First-principles data

Formula, Symmetry, Theory, "Computed smallest direct band-gap energy E_g,dir [eV]"
MgCuNaF₆, P312, HSE06, 4.28